- freestanding (001)-oriented film of θ-phase Al2O3 (C2/m, 6 cation layers thick), Miller indices referred to a 11.8 × 2.9 × 5.6 Å cell, 2×1 surface cell, 5 H2O adsorbed per 34 Å² cell on each surface: r²SCAN on r²SCAN+rVV10 geometries (remark: the same calculation in r2SCAN+rVV10 missed its lab check) reaction energy per H2O taken up by the bare film (negative if exothermic) -1.368 eV
- CH3C(C)C(C)CH3 adsorbed on Ru/Si-terminated CsCl-type RuSi(110) precovered with 14.4 Si per nm², 0.97 nm² cell: RPBE//rev-vdW-DF2 (remark: the same calculation in rev-vdW-DF2 missed its lab check on clean surfaces; the surface itself rearranges; the layer rearranges into a higher form than its reference, and a lower one may exist) formation energy relative to CH4(g) and H2(g) 7.71 eV, ΔΔE_ads vs. clean surface (positive = weaker binding) -0.60 eV
- otherwise uncovered (001) face of silicon in its 2×1 reconstruction, band of the Si-H stretch of SiH bonded to two Si and Sn (one mode per cell) at the reacting site before the step H* + H* → H2(g) (at the two atoms of one dimer (Si-H and Sn-H)), A_cell = 2.4 nm²: rev-vdW-DF2 (remark: not checked against measurements) out-of-plane IR intensity per cell 10 km/mol
- transfer of one chlorine atom from CoCl2* to the surface, leaving CoCl*, on CoSi(100) (Co/Si-terminated, 6.8 preadsorbed CH3/nm²), lateral cell area: 1.17 nm²: optB88-vdW//rev-vdW-DF2 (remark: this method puts whole depositions too far uphill; the layer rearranges into a higher form than its reference, and a lower one may exist) ΔE_rxn (species adsorbed separately) -0.13 eV
- CH2CH2OH(ads) on O-precovered Mo(110) with an O areal density of 10.7 × 10^14 cm⁻², lateral cell area: 1.12 nm²: rev-vdW-DF2 (remark: the layer rearranges into a lower form than its reference; the layer has a lower arrangement that the search missed) net adsorbate charge (Bader partitioning of the electron density) -0.27 e, work-function difference between the surface with and without the adsorbate -1.01 eV, highest harmonic vibrational frequency of the adsorbate 3478 cm-1
- Nb on Ti's site in amorphous Ti42Si8N50, mean over sites: r2SCAN meta-GGA (remark: not checked against measurements; a learned potential made the glass; other atoms move most in some hops; sites were chosen for an easy hop of the host's atom) Ea(vacancy hop) − Ea(Ti self-hop), from barrier difference minus vacancy binding 0.27 eV
- single-layer TiOI2 with the NbOI2-type structure, uniform polarization reversal, lattice kept fixed, s = all-atom arc length along the path: r²SCAN+rVV10 (remark: not checked against measurements) metal-site polar displacement along the M–O chains at a cumulative path length s of 0.07 Å 0.19 Å, metal-site polar displacement along the M–O chains at a cumulative path length s of 0.14 Å 0.16 Å, metal-site polar displacement along the M–O chains at a cumulative path length s of 0.23 Å 0.10 Å, metal-site polar displacement along the M–O chains at a cumulative path length s of 0.37 Å 0.01 Å, metal-site polar displacement along the M–O chains at a cumulative path length s of 0.46 Å 0.00 Å
- GaN capped with SiO2 on its polar surfaces, Ga atom (bonded to 3 N at 1.91 to 1.93 Å and 1 Cl at 2.46 Å; bonded to the added Cl; 0.8 Å into the GaN from the interface at the Ga face (0001) of GaN) at a Ga dangling bond (backed by three N) with added Cl (charge 0; 0.1 Å into the amorphous SiO2 from the interface at the Ga face (0001) of GaN) in a stack: PBEsol ΔSCF on HSE06 geometries (remark: atoms' shifts narrowly missed their lab check; one small model of the interface) Ga 2p binding energy shift with respect to the same atom without the defect 1.13 eV, initial-state Ga 2p binding energy shift relative to the same atom in the defect-free structure 1.06 eV, final-state (screening) contribution to the Ga 2p binding energy shift relative to the same atom in the defect-free structure 0.07 eV
- indium gallium oxide (amorphous, 1 In per 5 Ga), O atom (bonded to 2 In and 1 Ga at 1.82 to 2.20 Å), pristine, quenched model 7: r2SCAN meta-GGA (remark: such values missed their lab check; a learned potential made the glass) C_Q (e²qQ/h) of ¹⁷O -3.37 MHz, electric-field-gradient (EFG) asymmetry η 0.35
- reaction Co(iPr-dad)2(g) + Si2H6(g) → CoSi2(s) + 2 iPr-dad(g) + 3 H2(g), iPr-dad: 1,4-diisopropyl-1,4-diazabutadiene: ωB97M(2) with measured sublimation enthalpies and rev-vdW-DF2's formation energy of the solid (remark: the same calculation in ωB97M-V missed its lab check) enthalpy change of the reaction at 298 K -1.34 eV
- 4H-SiC (P63mc) with Pb on 6.25% of the C sites (3.0×10²¹ cm⁻³), periodic array of neutral dopants, site beside 4 Si (hexagonal), at the undoped r2SCAN lattice, site symmetry 3m, no spin-orbit coupling: LAK on r²SCAN geometries (remark: not checked against measurements; the structure may be peculiar to so small a cell; another form is close in energy, and other methods may prefer it; the doped cell is a semimetal) host-core-aligned shift of the valence band maximum (VBM) with doping -0.343 eV, fraction of spectral weight preserved at the valence band edge 70 %, projection of the VBM state onto Pb 0.4 %
- α-quartz SiO2 (space group P3221), B on Si's site next to interstitial Na, charge -1, spin 1/2, about C1 symmetry, nucleus: Si with 4 O at 1.66 to 1.75 Å, with the most spin: HSE06 hybrid DFT (remark: this charge is never the stable one) Voronoi atomic spin population ρ 0.504 electrons, net s-electron spin within the atom's projector augmented-wave sphere 0.102 electrons, l = 1 component of the spin population in the atom's PAW sphere 0.100 electrons, d contribution to the site's PAW-sphere spin magnetisation 0.028 electrons
- zinc-blende AlAs (space group F-43m), Al on As's site, net spin 1 μB at charge -1 and 0 μB at charge -2: DD-r²SCAN (remark: such values missed their lab check) energy released on relaxing charge state -1 from the equilibrium geometry of charge state -2 to its own 0.27 eV, SHR in charge state -1, from the geometry of charge state -2 13, effective phonon frequency ħΩ for charge state -1 in the -1/-2 configuration coordinate diagram 19 meV, energy released on relaxing charge state -2 from the equilibrium geometry of charge state -1 to its own 0.28 eV, SHR in charge state -2, from the geometry of charge state -1 14, effective phonon frequency ħΩ for charge state -2 in the -1/-2 configuration coordinate diagram 18 meV
- interstitially incorporated Ga in amorphous LaAlO3, charge state q = +2, electron chemical potential at midgap, average over the cells' most stable sites: r2SCAN meta-GGA (remark: not checked against measurements; a learned potential made the glass; the glass settled further in some cells) insertion energy relative to bulk Ga 1.03 eV, E_sol vs. isolated Ga atom -1.81 eV
- adsorbate-free Co(0001), C atom (bonded to 2 O and C) of intact adsorbed EtCOOH, adsorption density 1.19 nm⁻²: PBEsol ΔSCF on r²SCAN+rVV10 geometries (remark: its lab check passed, but had no case like this) C 1s core-level binding energy (CLBE, Fermi-level reference, aligned to one measured peak) 287.45 eV
- monoclinic ZrO2 (space group P21/c), Cl on O's site next to Nb on Zr's site, in its lowest form at each charge: DD-r²SCAN (remark: the supercell may bias an open shell's anisotropy; not checked against measurements) lowest principal value of the force dipole tensor at defect charge q = -1, Fermi level at the top of the valence band (positive when it dilates the crystal) 0.7 eV, median eigenvalue of Pij for q = -1 and EF = Ev (positive = lattice expansion) 8.6 eV, largest elastic dipole eigenvalue at charge -1, Fermi energy at the valence-band maximum (positive if the lattice expands) 17.1 eV